Computed values

YSc2Ga2N5 [Imm2] (on the lattice of YSc2In2N5) was studied in AM05, where its hole effective mass (harmonic mean over directions) equals 0.486 m₀.
Within GGA-PBE, Al5B2P7 [Imm2, orthorhombic] is found to have a hole effective mass (harmonic mean over directions) of 0.336 m₀.
Within r2SCAN meta-GGA, GeHfO8Si2 [P-1, triclinic] is found to have a hole effective mass (harmonic mean over directions) of 1.566 m₀.
SSeTe2W2 [P3m1, trigonal] (external pressure of 2 GPa) was studied in rev-vdW-DF2, where its hole effective mass (harmonic mean over directions) equals 0.895 m₀.
Within GGA-PBEsol, AsLiN4NaP [I-4, tetragonal] (under uniaxial strain of +0.75% in the [001] direction) (remark: doubtful) is found to have a hole effective mass (harmonic mean over directions) of 1.394 m₀.
Within GGA-PBEsol, Pb6SiO8 [P63mc] (remark: doubtful) is found to have a hole effective mass (harmonic mean over directions) of 2.593 m₀.
pyrite-type AlHO2 was studied in GGA-PBEsol, where its hole effective mass (harmonic mean over directions) equals 1.078 m₀.
anatase HfO2 was studied in GGA-PBE (remark: doubtful), where its hole effective mass (harmonic mean over directions) equals 1.121 m₀.